Calculated properties

At the harmonic transition-state theory on r²SCAN+rVV10//rev-vdW-DF2 level, the dissociation of adsorbed HCHO into adsorbed HCO and H on PF3-precovered Ir(111) (2.9 PF3 per nm²) (surface cell area 1.03 nm²) (remark: the same calculation in rev-vdW-DF2 missed its lab check on clean surfaces' barriers; the saddle is mainly another motion than the bond's breaking) shows a log10 of the forward rate constant in s⁻¹ (200 °C) of 12.0, a log10 of the forward rate constant in s⁻¹ (300 °C) of 12.1, a log10 of the forward rate constant in s⁻¹ (400 °C) of 12.3 and a log10 of the backward rate constant in s⁻¹ (300 °C, per site at unit coverages) of 4.7.

At the harmonic transition-state theory on rev-vdW-DF2 level, the dissociation of adsorbed CH3CH2OH into CH3CHOH* and H* on Ru(0001) bearing 1.3 1,5-cyclooctadiene per nm² (1.59 nm² cell, cod: 1,5-cyclooctadiene) (remark: this method missed its lab check on clean surfaces' barriers) shows a log10 of the forward rate constant in s⁻¹ (200 °C) of 5.5, a log10 of the forward rate constant in s⁻¹ (300 °C) of 6.7, a log10 of the forward rate constant in s⁻¹ (400 °C) of 7.5 and a log10 of the backward rate constant in s⁻¹ (300 °C, per site at unit coverages) of 5.2.

According to harmonic transition-state theory on r²SCAN+rVV10//rev-vdW-DF2, the step CH3OH* + O* → CH3O* + OH* on Mo(110) with a preadsorbed O coverage of 10.7 nm⁻² (surface cell area 1.12 nm²) (remark: the same calculation in rev-vdW-DF2 missed its lab check on clean surfaces' barriers; the layer has a lower arrangement that the search missed; the layer rearranges into a higher form than its reference, and a lower one may exist) has a log10 of the forward rate constant in s⁻¹ (200 °C, per site at unit coverages) of 6.6, a log10 of the forward rate constant in s⁻¹ (300 °C, per site at unit coverages) of 7.6 and a log10 of the forward rate constant in s⁻¹ (400 °C, per site at unit coverages) of 8.3.

According to harmonic transition-state theory on r²SCAN+rVV10//rev-vdW-DF2, the reaction cyclo[CCHCHCHCHCH]* → cyclo[CCCHCHCHCH]* + H* on Rh(100) (remark: the same calculation in rev-vdW-DF2 missed its lab check on barriers) has a log10 of the forward rate constant in s⁻¹ (200 °C) of 8.9, a log10 of the forward rate constant in s⁻¹ (300 °C) of 9.7, a log10 of the forward rate constant in s⁻¹ (400 °C) of 10.3 and a log10 of the backward rate constant in s⁻¹ (300 °C, per site at unit coverages) of 7.7.